Simulation summary

r²SCAN+rVV10 run on α-Al₂O₃ with a hydroxylated (0001) facet carrying terminal OH at 5.1 nm⁻² and bridged OH at 5.1 nm⁻², N atom (bonded to 2 C, and to Al of the surface) of intact adsorbed pyridine, at a coverage of 0.73/nm² (remark: a bond of the surface opens) finished: shortest N–C bond length = 1.34 Å, longest N–C bond length = 1.35 Å, adsorbate–substrate bond distance d(N–Al) = 2.01 Å, height above the topmost non-hydrogen atom of the adsorbate-free surface = 0.1 Å
r²SCAN+rVV10 run on hydroxylated hexagonal La2O3(0001), with 10.0 OH per nm², N atom (in C7H12NOZr; bonded to 2 C and Zr; accepting an H bond from O) of the adsorbed product of the step O-Zr(C5H5)(NMe2)2* + H2O → O-Zr(C5H5)(NMe2)(OH)* + HNMe2 (earlier: ZrCp(NMe2)3 binds at O-H and loses NMe2 as HNMe2), coverage 0.83 per nm² (remark: one of several forms of this termination; the surface is metastable, as it has a lower form; the product may have lower forms) finished: shortest N–C bond length = 1.44 Å, longest N–C bond length = 1.45 Å, interatomic distance between bonded N and Zr atoms = 2.25 Å, H-bond distance as acceptor, measured to the H on the donor O = 1.83 Å, height above the topmost non-hydrogen atom of the adsorbate-free surface = 1.7 Å